Computed values

HfZr7V6Fe6W4 (R3m)
functional: MACE-MPA-0 (machine-learned potential)
Hill-averaged shear modulus GH: 51.28 GPa
Young's modulus (Voigt–Reuss–Hill average): 138.3 GPa
maximum zone-centre vibrational frequency of the computational cell: 266.2 cm^-1
ΔE_mix vs. R-3m Zr4V3Fe3W2 and R-3m Hf4V3Fe3W2: -2.909 meV atom⁻¹
Voigt-Reuss-Hill Poisson ratio ν_VRH: 0.349
aggregate compressional wave velocity VP: 4.879 km s⁻¹

Be4Fe3RuSi4 (Imm2)
functional: SevenNet-0 (machine-learned potential)
Hill-averaged shear modulus GH: 67.93 GPa
Young's modulus (Voigt–Reuss–Hill average): 182.8 GPa
maximum zone-centre vibrational frequency of the computational cell: 510.2 cm^-1
ΔE_mix vs. I4mm BeRuSi and I4mm BeFeSi: 51.14 meV atom⁻¹
Voigt-Reuss-Hill Poisson ratio ν_VRH: 0.346
aggregate compressional wave velocity VP: 7.163 km s⁻¹